DFT results

With SOGGA, we obtain for a neutral P vacancy (next to 3 Al and 1 In) in InAlPSb (space group R3m) (32-atom cell) (remark: doubtful) a total magnetization of the cell of 0.429 μ_B and a max. atomic spin moment ms of 0.057 μ_B.

With HSEsol, we obtain for a Ta atom occupying a vanadium lattice site (Ta_V) (site 1 of 2) in ZrV2SnSe8 (space group P2/m, No. 10) (1 in every 4 substituted) a total magnetization of the cell of 4.048 μ_B and a max. atomic spin moment ms of 1.940 μ_B.

With PBEsol+SOC, we obtain for the neutral Cl vacancy (V_Cl) (next to 5 Li) in Li5CrCl8 (space group Cmmm, No. 65) (supercell of 28 atoms) a total magnetization of the cell of 6.998 μ_B, a max. atomic spin moment ms of 3.243 μ_B and a maximum absolute local orbital moment of 0.029 μ_B.

Calculations on V substituting for Cu in stannite Cu2ZnGeS4 (space group I-42m) (1 in 10) with DFT-r2SCAN (remark: doubtful: the moment doesn't fit the electron count, so bands are partly filled on this k-mesh) yield a total magnetization of the cell of 3.629 μ_B and a max. atomic spin moment ms of 2.143 μ_B.

Calculations on an In atom occupying a Mg lattice site (In_Mg) (site 3 of 4) in Mg7NiO8 (space group P4/mmm, No. 123) (1 in every 28 substituted) with r²SCAN+rVV10 yield a total magnetization of the cell of 7 μ_B and a max. atomic spin moment ms of 1.501 μ_B.

Calculations on a Mn atom occupying a Fe lattice site (Mn_Fe) in Fr3FeF6 (space group Fm-3m, No. 225) (1 in every 4 substituted) with r²SCAN+rVV10 yield a total magnetization of the cell of 19 μ_B and a max. atomic spin moment ms of 4.168 μ_B.

With PBEsol+U, we obtain for the neutral Hf vacancy (V_Hf) (site 1 of 2) in Hf3Ni4As4 (space group Fmm2, No. 42) (supercell of 33 atoms) a total magnetization of the cell of 3.918 μ_B and a max. atomic spin moment ms of 0.958 μ_B.

Calculations on Sn substituting for As in Cs3Li3As2 (space group R-3m) (1 in 8) with DFT-PBEsol yield a total magnetization of the cell of 1 μ_B and a max. atomic spin moment ms of 0.252 μ_B.

With DFT-PBEsol, we obtain for Zn substituting for Ge in CaGeO3 perovskite (space group Pnma) (1 in 8) (remark: doubtful: the moment doesn't fit the electron count, so bands are partly filled on this k-mesh) a total magnetization of the cell of 1.845 μ_B and a max. atomic spin moment ms of 0.159 μ_B.

With MS-B86bl, we obtain for the neutral P vacancy (V_P) (site 5 of 6) in GaAl4B3P8 (space group Cm, No. 8) (supercell of 32 atoms) (remark: doubtful) a total magnetization of the cell of 0.129 μ_B and a max. atomic spin moment ms of 0.036 μ_B.

With DFT-PBEsol, we obtain for P substituting for O in CaO (space group P63/mmc) (1 in 16) a total magnetization of the cell of 1 μ_B and a max. atomic spin moment ms of 0.512 μ_B.

With rSCAN, we obtain for the neutral Ta vacancy (V_Ta) (next to 3 N and 3 O) in SrTaNO2 (space group Pm, No. 6) (supercell of 30 atoms) a total magnetization of the cell of 1 μ_B and a max. atomic spin moment ms of 0.313 μ_B.